Simulation summary

When HfZrNb2O8 (P422) is calculated with SevenNet-l3i5 (machine-learned potential), the minimum optical phonon frequency ω_min at the Γ point (imaginary modes negative) is 63.34 cm^-1.
When CaCdGeP2 (P6_3mc, No. 186) is calculated with DFT-PBEsol, the minimum optical phonon frequency ω_min at the Γ point (imaginary modes negative) is 33.32 cm^-1.
We ran revPBE on cubic potassium metaniobate and found that its minimum optical phonon frequency ω_min at the Γ point (imaginary modes negative) is -271.4 cm^-1.
When HfSnS2Se2 (P3m1, No. 156) (ε_biax = +3% in the (0001) plane) is calculated with PBE+D3(BJ), the minimum optical phonon frequency ω_min at the Γ point (imaginary modes negative) is 24.22 cm^-1, the mean high-frequency relative permittivity is 9.647 and the zero-frequency electronic refractive index (directional average) is 3.106.